{"compound": "ScZnVO4 (scandium zinc vanadium oxide)", "space_group": "Imma", "system": "neutral vacant Sc site (Va(Sc)), pure-element reservoirs, 28-atom supercell", "method": "BEEF-vdW", "remark": "doubtful: it includes the strain energy of another functional's geometry", "ΔEf [eV]": 5.36}